With r2SCAN+SOC, we obtain for a neutral vacancy on the gallium sublattice (VGa) in Ca2Pt2GaSn3 (Cm, monoclinic) (periodic cell with 32 atoms) a density of states within about 0.4 eV of the Fermi level of 0.329 states/eV per atom.
With GGA-PBEsol, we obtain for Ba6FeCoC8 (P-1, triclinic) a density of states within about 0.4 eV of the Fermi level of 0.475 states/eV per atom, a spin polarisation near the Fermi level of -26.39 %, a highest zone-centre vibration of the computed cell of 1629 cm⁻¹, a largest spin moment on one atom of 1.293 μB and an energy of mixing from Ba3CoC4 and Ba3FeC4 in the C2/m structure of 1.067 meV/atom.
With GGA-PBEsol, we obtain for a substitutional arsenic impurity at the phosphorus site (AsP) in LaIrCoP2 (I-4m2, tetragonal) (10% As substitution) a density of states within about 0.4 eV of the Fermi level of 0.657 states/eV per atom.
Calculations on a substitutional indium impurity at the zinc site (InZn) (next to 4 Ag, 2 Al and 6 Zn) in Ag2Zn5Al (I4/mmm, tetragonal) (substituted fraction x = 1/20) with r2SCAN+SOC yield a density of states within about 0.4 eV of the Fermi level of 0.285 states/eV per atom.
With HSE, we obtain for a substitutional iron impurity at the nickel site (FeNi) (next to 6 Au and 6 Ni) in Ni7Au2 (P-31m, trigonal) (substituted fraction x = 1/21) a density of states within about 0.4 eV of the Fermi level of 0.276 states/eV per atom, a spin polarisation near the Fermi level of -39.00 %, a net spin moment of the cell of 20.96 μB and a largest spin moment on one atom of 3.533 μB.
Calculations on a substitutional calcium impurity at the tantalum site (CaTa) in Ta4N5 (I4/m, tetragonal) (6.25% Ca substitution) with vdW-DF-C09 yield a density of states within about 0.4 eV of the Fermi level of 0.210 states/eV per atom.
With mBEEF, we obtain for Ag4SnBi (F-43m, cubic) a density of states within about 0.4 eV of the Fermi level of 0.322 states/eV per atom.
Calculations on Sn substituting for Sb in Ba3NiSb2O9 (P-3m1) (1 in 4) with GGA-PBEsol (remark: doubtful: the moment doesn't fit the electron count, so bands are partly filled on this k-mesh) yield a density of states within about 0.4 eV of the Fermi level of 0.269 states/eV per atom, a spin polarisation near the Fermi level of -35.21 %, a net spin moment of the cell of 3.22 μB and a largest spin moment on one atom of 1.613 μB.
Calculations on Sn substituting for Al in Y2CoAl (P4/mmm) (1 in 8) with GGA-PBEsol yield a density of states within about 0.4 eV of the Fermi level of 0.591 states/eV per atom, a spin polarisation near the Fermi level of 1.58 %, a net spin moment of the cell of 5.455 μB and a largest spin moment on one atom of 0.972 μB.
With rMS-RPBEl, we obtain for a substitutional carbon impurity at the boron site (CB) in NpB12 (Fm-3m, cubic) (2.08% C substitution) a density of states within about 0.4 eV of the Fermi level of 0.382 states/eV per atom, a spin polarisation near the Fermi level of 47.55 %, a net spin moment of the cell of 11.47 μB and a largest spin moment on one atom of 2.872 μB.
With HSE, we obtain for a neutral vacancy on the gold sublattice (VAu) (next to 3 Au, 4 Ca, 3 In and 1 Pd) in Ca2PdAu3In2 (P3m1, trigonal) (periodic cell with 32 atoms) a density of states within about 0.4 eV of the Fermi level of 0.384 states/eV per atom.
With AM05, we obtain for Au3Cu4InSn8 (P3m1, trigonal) a density of states within about 0.4 eV of the Fermi level of 0.398 states/eV per atom.
With r²SCAN, we obtain for a substitutional ruthenium impurity at the iron site (RuFe) in MnFe2Ga3 (Cmmm, orthorhombic) (substituted fraction x = 1/12) a density of states within about 0.4 eV of the Fermi level of 0.416 states/eV per atom, a spin polarisation near the Fermi level of -5.42 %, a net spin moment of the cell of 1.137 μB and a largest spin moment on one atom of 3.387 μB.
Calculations on CaRuC (P4/nmm, tetragonal) with GGA-PBEsol yield a density of states within about 0.4 eV of the Fermi level of 0.465 states/eV per atom, a shear modulus (Hill average) of 39.14 GPa, a Young's modulus (Hill average) of 95.76 GPa, an elastic constant C13 of 17.23 GPa, an elastic constant C33 of 64.91 GPa and an elastic constant C44 of 16.32 GPa.
With HSE, we obtain for a substitutional gallium impurity at the germanium site (GaGe) (9-fold site) in Zr5Ge3 (Fmmm, orthorhombic) (substituted fraction x = 1/12) a density of states within about 0.4 eV of the Fermi level of 0.685 states/eV per atom.
With SG4, we obtain for Cu3Zn (C2/m, monoclinic) a density of states within about 0.4 eV of the Fermi level of 0.271 states/eV per atom.
With r2SCAN+SOC, we obtain for a neutral iridium self-interstitial (Ir(i)) in Ba2Rh3IrSn4 (P-4m2, tetragonal) (periodic cell with 30 atoms) a density of states within about 0.4 eV of the Fermi level of 0.560 states/eV per atom.
With DFT-LDA, we obtain for Ti6CSb2 (P-62m, hexagonal) a density of states within about 0.4 eV of the Fermi level of 0.916 states/eV per atom.
Calculations on a sheet of SnAsTe3 with r²SCAN yield a density of states within about 0.4 eV of the Fermi level of 0.410 states/eV per atom.
Calculations on a neutral vanadium-on-iridium antisite in Zr2V3Ir (P6_3/mmc, hexagonal) (periodic cell with 36 atoms) with r2SCAN+D3(BJ) yield a density of states within about 0.4 eV of the Fermi level of 1.052 states/eV per atom.
Calculations on Zr3C2Si (P6_3/mmc, hexagonal) with r²SCAN yield a density of states within about 0.4 eV of the Fermi level of 0.280 states/eV per atom.
With TM, we obtain for YbCu2 (I4_1/amd, tetragonal) a density of states within about 0.4 eV of the Fermi level of 0.507 states/eV per atom.
Calculations on Zn substituting for Al (site 4 of 4) in TiNb2Al9 (Fmmm) (1 in 27) with HSE yield a density of states within about 0.4 eV of the Fermi level of 0.252 states/eV per atom.
Calculations on Al substituting for Co in Ir7Co (Fm-3m) (1 in 4) with GGA-PBEsol yield a density of states within about 0.4 eV of the Fermi level of 0.975 states/eV per atom, a spin polarisation near the Fermi level of 2.44 %, a net spin moment of the cell of 8.462 μB and a largest spin moment on one atom of 1.833 μB.